* SiHCl3* on Cu(111): detailed balance with unit sticking on rev-vdW-DF2 (remark: this method missed its lab check on binding energies) log10(k_des/s⁻¹) at 200 °C 12.6, log10(k_des/s⁻¹) at 300 °C 13.0, log10(k_des/s⁻¹) at 400 °C 13.3
* SiBr3I on Si-terminated TaSi2(10-12): detailed balance with unit sticking on optB88-vdW//rev-vdW-DF2 (remark: the same calculation in rev-vdW-DF2 missed its lab check on binding energies) log10(k_des/s⁻¹) at 200 °C 10.9, log10(k_des/s⁻¹) at 300 °C 11.9, log10(k_des/s⁻¹) at 400 °C 12.6
* NH3 on the Ni/Si-terminated NiSi(010) surface (b < a < c setting): detailed balance with unit sticking on r²SCAN+rVV10//rev-vdW-DF2 (remark: the same calculation in rev-vdW-DF2 missed its lab check on binding energies) log10(k_des/s⁻¹) at 200 °C 3.0, log10(k_des/s⁻¹) at 300 °C 5.2, log10(k_des/s⁻¹) at 400 °C 6.8
* SiBrI3 surface species on an WSi2(112) slab (tetragonal, Si-terminated): detailed balance with unit sticking on rev-vdW-DF2 (remark: this method missed its lab check on binding energies; an adsorbate has partly split; some starts fell apart, so it may be short-lived) log10(k_des/s⁻¹) at 200 °C -5.5, log10(k_des/s⁻¹) at 300 °C -1.7, log10(k_des/s⁻¹) at 400 °C 0.9
* Br(ads) on Mo(111): detailed balance with unit sticking on rev-vdW-DF2 (remark: this method missed its lab check on binding energies) log10(k_des/s⁻¹) at 200 °C -29.1, log10(k_des/s⁻¹) at 300 °C -21.6, log10(k_des/s⁻¹) at 400 °C -16.4
* CH3Cl–TiSi2(131) adsorption system (Strukturbericht C54 substrate, Si/Ti termination, Miller indices in the a < b < c setting): detailed balance with unit sticking on rev-vdW-DF2 (remark: this method missed its lab check on binding energies) log10(k_des/s⁻¹) at 200 °C 5.9, log10(k_des/s⁻¹) at 300 °C 7.5, log10(k_des/s⁻¹) at 400 °C 8.5
* CH2C(OH)CHCO* on Rh(111): detailed balance with unit sticking on r²SCAN+rVV10//rev-vdW-DF2 (remark: the same calculation in rev-vdW-DF2 missed its lab check on binding energies; the slab's lower magnetic state isn't used) log10(k_des/s⁻¹) at 200 °C -18.1, log10(k_des/s⁻¹) at 300 °C -11.5, log10(k_des/s⁻¹) at 400 °C -6.9
* HCOOH* on Ru(10-15): detailed balance with unit sticking on rev-vdW-DF2 (remark: this method missed its lab check on binding energies; some starts fell apart, so it may be short-lived) log10(k_des/s⁻¹) at 200 °C 3.7, log10(k_des/s⁻¹) at 300 °C 6.0, log10(k_des/s⁻¹) at 400 °C 7.6
* Al(CH3CH(CH2)CH3)2Cp adsorbed on Al-terminated γ-TiAl(110): detailed balance with unit sticking on r²SCAN+rVV10//rev-vdW-DF2 (remark: the same calculation in rev-vdW-DF2 missed its lab check on binding energies; some starts fell apart, so it may be short-lived; the slab's lower magnetic state isn't used) log10(k_des/s⁻¹) at 200 °C 10.1, log10(k_des/s⁻¹) at 300 °C 11.7, log10(k_des/s⁻¹) at 400 °C 12.9
* SiCl2 adsorbed on W(110): detailed balance with unit sticking on RPBE//rev-vdW-DF2 (remark: the same calculation in rev-vdW-DF2 missed its lab check on binding energies; some starts fell apart, so it may be short-lived) log10(k_des/s⁻¹) at 200 °C -4.9, log10(k_des/s⁻¹) at 300 °C -1.1, log10(k_des/s⁻¹) at 400 °C 1.5
* Al(CH3CH(CH2)CH3)2(CH2CHCH2) adsorbed on Al/Ni-terminated NiAl(110): detailed balance with unit sticking on rev-vdW-DF2 (remark: this method missed its lab check on binding energies; some starts fell apart, so it may be short-lived) log10(k_des/s⁻¹) at 200 °C 2.4, log10(k_des/s⁻¹) at 300 °C 5.3, log10(k_des/s⁻¹) at 400 °C 7.3
* CH3N(CH3)CH2C(CH3)O adsorbed on Al-terminated θ-CuAl2(001): detailed balance with unit sticking on rev-vdW-DF2 (remark: this method missed its lab check on binding energies) log10(k_des/s⁻¹) at 200 °C -9.8, log10(k_des/s⁻¹) at 300 °C -4.6, log10(k_des/s⁻¹) at 400 °C -0.9
* CH2CHCHCO* on Ir(211): detailed balance with unit sticking on r²SCAN+rVV10//rev-vdW-DF2 (remark: the same calculation in rev-vdW-DF2 missed its lab check on binding energies) log10(k_des/s⁻¹) at 200 °C -22.8, log10(k_des/s⁻¹) at 300 °C -15.6, log10(k_des/s⁻¹) at 400 °C -10.6
* RhCl(PF3)2 adsorbed on Al/Rh-terminated RhAl(110): detailed balance with unit sticking on RPBE//rev-vdW-DF2 (remark: the same calculation in rev-vdW-DF2 missed its lab check on binding energies; some starts fell apart, so it may be short-lived) log10(k_des/s⁻¹) at 200 °C 1.8, log10(k_des/s⁻¹) at 300 °C 4.5, log10(k_des/s⁻¹) at 400 °C 6.4
* CH3 adsorbed on Ru/Si-terminated CsCl-type RuSi(110): detailed balance with unit sticking on RPBE//rev-vdW-DF2 (remark: the same calculation in rev-vdW-DF2 missed its lab check on binding energies) log10(k_des/s⁻¹) at 200 °C 2.7, log10(k_des/s⁻¹) at 300 °C 4.9, log10(k_des/s⁻¹) at 400 °C 6.4
* MoOBr bound to the (001) face of β-Mo2N terminated by both molybdenum and nitrogen: detailed balance with unit sticking on r²SCAN+rVV10//rev-vdW-DF2 (remark: the same calculation in rev-vdW-DF2 missed its lab check on binding energies) log10(k_des/s⁻¹) at 200 °C -43.8, log10(k_des/s⁻¹) at 300 °C -32.9, log10(k_des/s⁻¹) at 400 °C -25.3
* SiI3CH2CHCH2 adsorbed on Si-terminated PtSi(011) (axes b < a < c): detailed balance with unit sticking on optB88-vdW//rev-vdW-DF2 (remark: the same calculation in rev-vdW-DF2 missed its lab check on binding energies) log10(k_des/s⁻¹) at 200 °C -1.4, log10(k_des/s⁻¹) at 300 °C 2.3, log10(k_des/s⁻¹) at 400 °C 4.9
* Al(CH3CH(CH2)CH3)F2 on the Al-terminated Al3Ta(110) surface: detailed balance with unit sticking on RPBE//rev-vdW-DF2 (remark: the same calculation in rev-vdW-DF2 missed its lab check on binding energies) log10(k_des/s⁻¹) at 200 °C 5.0, log10(k_des/s⁻¹) at 300 °C 7.3, log10(k_des/s⁻¹) at 400 °C 8.9
* Al(N(CH3)2)Cl2 adsorbed on Al/Co-terminated CoAl(110): detailed balance with unit sticking on RPBE//rev-vdW-DF2 (remark: the same calculation in rev-vdW-DF2 missed its lab check on binding energies; some starts fell apart, so it may be short-lived) log10(k_des/s⁻¹) at 200 °C 9.0, log10(k_des/s⁻¹) at 300 °C 10.5, log10(k_des/s⁻¹) at 400 °C 11.6
* H2O surface species on an MoSi2(112) slab (tetragonal, Si-terminated): detailed balance with unit sticking on optB88-vdW//rev-vdW-DF2 (remark: the same calculation in rev-vdW-DF2 missed its lab check on binding energies) log10(k_des/s⁻¹) at 200 °C 11.3, log10(k_des/s⁻¹) at 300 °C 11.9, log10(k_des/s⁻¹) at 400 °C 12.3
* NiCp(NO) adsorbed on Ni-terminated δ-Ni2Si(100) (axes b < a < c): detailed balance with unit sticking on RPBE//rev-vdW-DF2 (remark: the same calculation in rev-vdW-DF2 missed its lab check on binding energies) log10(k_des/s⁻¹) at 200 °C 3.6, log10(k_des/s⁻¹) at 300 °C 6.0, log10(k_des/s⁻¹) at 400 °C 7.7
* Al(N(CH3)2)3 adsorbed on Al/Sc-terminated Al3Sc(111): detailed balance with unit sticking on optB88-vdW//rev-vdW-DF2 (remark: the same calculation in rev-vdW-DF2 missed its lab check on binding energies) log10(k_des/s⁻¹) at 200 °C -3.5, log10(k_des/s⁻¹) at 300 °C 0.3, log10(k_des/s⁻¹) at 400 °C 3.0
* CH3I* on Ni(111): detailed balance with unit sticking on rev-vdW-DF2 (remark: this method missed its lab check on binding energies) log10(k_des/s⁻¹) at 200 °C 5.2, log10(k_des/s⁻¹) at 300 °C 6.9, log10(k_des/s⁻¹) at 400 °C 8.0
* CO2 on Al-terminated Al3Ti(110): detailed balance with unit sticking on rev-vdW-DF2 (remark: this method missed its lab check on binding energies) log10(k_des/s⁻¹) at 200 °C 7.6, log10(k_des/s⁻¹) at 300 °C 9.1, log10(k_des/s⁻¹) at 400 °C 10.1
* MoF6 adsorbed on Si-terminated Mo5Si3(110): detailed balance with unit sticking on r²SCAN+rVV10//rev-vdW-DF2 (remark: the same calculation in rev-vdW-DF2 missed its lab check on binding energies) log10(k_des/s⁻¹) at 200 °C -8.1, log10(k_des/s⁻¹) at 300 °C -4.1, log10(k_des/s⁻¹) at 400 °C -1.3
* SiCl3OC(CH3)(CHC(CH3)(O)) adsorbed on Si-terminated MnP-type RhSi(011) (axes b < a < c): detailed balance with unit sticking on r²SCAN+rVV10//rev-vdW-DF2 (remark: the same calculation in rev-vdW-DF2 missed its lab check on binding energies; a lower, chelated state may have been missed) log10(k_des/s⁻¹) at 200 °C -5.8, log10(k_des/s⁻¹) at 300 °C -1.4, log10(k_des/s⁻¹) at 400 °C 1.6
* AlCl on Al-terminated RuAl(100): detailed balance with unit sticking on r²SCAN+rVV10//rev-vdW-DF2 (remark: the same calculation in rev-vdW-DF2 missed its lab check on binding energies) log10(k_des/s⁻¹) at 200 °C -0.4, log10(k_des/s⁻¹) at 300 °C 2.4, log10(k_des/s⁻¹) at 400 °C 4.3
* adsorbed CH3NHCHCH2 on Co/Si-terminated CoSi(100): detailed balance with unit sticking on optB88-vdW//rev-vdW-DF2 (remark: the same calculation in rev-vdW-DF2 missed its lab check on binding energies) log10(k_des/s⁻¹) at 200 °C 0.6, log10(k_des/s⁻¹) at 300 °C 3.7, log10(k_des/s⁻¹) at 400 °C 5.9
* SiH3F on Si-terminated CoSi2(111): detailed balance with unit sticking on rev-vdW-DF2 (remark: this method missed its lab check on binding energies) log10(k_des/s⁻¹) at 200 °C 12.5, log10(k_des/s⁻¹) at 300 °C 12.7, log10(k_des/s⁻¹) at 400 °C 12.9
* cyclo-CH2CH2CH2CH2CH2CH2CHCH_ads at the Pt(111) surface: detailed balance with unit sticking on optB88-vdW//rev-vdW-DF2 (remark: the same calculation in rev-vdW-DF2 missed its lab check on binding energies) log10(k_des/s⁻¹) at 200 °C -0.7, log10(k_des/s⁻¹) at 300 °C 2.6, log10(k_des/s⁻¹) at 400 °C 4.9